Calculated properties

Formula	Space group	Case	Method	Result
GdTa3O9	P21/m	-	r²SCAN	C11 260 GPa; C12 53.7 GPa; C13 122 GPa; C22 392 GPa; C23 34.0 GPa; C33 261 GPa
Na2NpSnO6	P21/c	Mössbauer hyperfine parameters of 119Sn	r²SCAN	Sn isomer shift relative to CaSnO3 or SnO2 0.10 mm/s; Sn quadrupole splitting -0.11 mm/s; principal component of the electric field gradient at the tin site 1.22 ×10²¹ V/m²; electric field gradient asymmetry η at the tin nucleus 0.92
Ho3CrB7	Cmcm	-	r²SCAN	resistivity × MFP, worst axis 207 ×10⁻¹⁶ Ω m²
ScAm6O12	R-3	-	r²SCAN	calculated band gap 0.00 eV
Sr2LaTe3	P-3m1	-	r²SCAN+rVV10	plasma frequency 2.62 eV; √⟨v_F²⟩ 5.39 ×10⁵ m/s; λ × ρ_0 39.2 ×10⁻¹⁶ Ω m²; lowest free-carrier plasma energy 1.30 eV; maximum plasma frequency 3.07 eV; ρλ along the most favorable axis 28.6 ×10⁻¹⁶ Ω m²
Y3Sc3In2	Pmmm	-	r²SCAN	average volume per atom 26.1 A^3/atom
HfZn2Ga2	Cmcm	-	r²SCAN	unscreened Drude ħω_p 5.27 eV; smallest eigenvalue of the unscreened plasma frequency tensor 3.43 eV; lowest volume plasmon energy E_p 14.40 eV; α_s (opaque sample) 39 %; daylight transmittance of a 10 nm film 19 %; width of the hyperbolic region 0.00 eV
Bi5Ru2O12	C2/m	-	r²SCAN	energy offset ΔE to the next same-spin valence band 0.00 eV